Simulation summary

When rhombohedral GaAl₄PAs₄ [R3m] (biaxially strained by +1% in the (0001) plane) is calculated with GGA-PBE, the average volume per atom is 23 A^3/atom. When cubic MoSTe [F4̄3m] is calculated with r²SCAN, the average volume per atom is 23 A^3/atom.